Computed values

formula  system  functional  remark  lower limit of log10 r_uptake(Ru(0001)) − log10 r_uptake(ZrO2) at 150 °C  lower limit of log10 r_uptake(Ru(0001)) − log10 r_uptake(ZrO2) at 250 °C  lower limit of log10 r_uptake(Ru(0001)) − log10 r_uptake(ZrO2) at 350 °C  upper bound on log10 of the uptake-rate ratio, Ru(0001) to ZrO2, at 150 °C  upper bound on log10 of the uptake-rate ratio, Ru(0001) to ZrO2, at 250 °C  upper bound on log10 of the uptake-rate ratio, Ru(0001) to ZrO2, at 350 °C
clean Ru(0001) vs. hydroxylated m-ZrO2(-111) with 4.5 bridging OH/nm²  initial uptake of tricarbonyl(trimethylenemethane)ruthenium after the inhibitor acetylacetone (enol) (100 Pa; a layer with a one-molecule gap in each cell wherever it stays), partial pressure of the precursor: 10 Pa  transition-state theory on optB88-vdW//r2SCAN+rVV10 (no better than guessing on published processes)  r2SCAN+rVV10 missed its lab check on sticking probabilities; first steps on ideal surfaces, not a film's selectivity; the limits are for a further step that takes 1 s or no time; this approach missed its lab check on selectivity; uptake on Ru(0001) is rough; uptake on ZrO2 may be too low  14.0  11.7  9.9  18.0  15.8  13.3